Simulation summary

| crystal | symmetry | method | enthalpy of formation [eV per atom] |
|---|---|---|---|
| potassium manganese vanadium oxide (KMnVO4) | R-3 | r2SCAN+U | -2.4 |
| Sc3Ag2AsTe4 | R-3m | r2SCAN+rVV10 | -1.0 |
| hafnium zirconium oxide (Hf2ZrO6) | I4_1/amd | r2SCAN0 | -3.8 |
| lutetium platinum bismuth antimonide (Lu2Pt2BiSb) | I-42d | r2SCAN+rVV10 | -1.2 |